Computed values

formula, space group, case, theory, remark, isotropic ⁶⁹Ga hyperfine coupling a [MHz], axial ⁶⁹Ga hyperfine coupling b (A∥ = a + 2b) [MHz]
monoclinic gallium oxide, -, "nearest-neighbor Al_Ga–Ca_Ga pair, charge 0, spin 1/2, on the Ga site with 6 O at a mean 2.00 Å and the Ga site with 6 O at a mean 2.00 Å, about C1 symmetry, nucleus: Ga with 4 O at 1.81 to 1.92 Å, 1.92 Å from the atom with the most spin", PBEsol on HSE06 geometries, the isotropic part lacks core polarization, -51.9, 1.56
gallium nitride, -, "nearest-neighbor In_Ga–Mn_Ga pair, charge +2, spin 1, about C1 symmetry, nucleus: Ga with 4 N at 1.92 to 2.05 Å, 3.19 Å from the atom with the most spin", r²SCAN on HSE06 geometries, the isotropic part lacks core polarization; in a test radical the isotropic part was over 25% off the all-electron value, 26.8, 2.25
zinc-blende GaAs, F-43m, "Ta on Ga's site, charge +1, spin 1/2, about D2d symmetry, nucleus: Ga with 4 As at 2.45 to 2.50 Å, 4.04 Å from the atom with the most spin, mean of 4 alike", DD-PBE0 on HSE06 geometries, the isotropic part lacks core polarization, 3.69, -0.75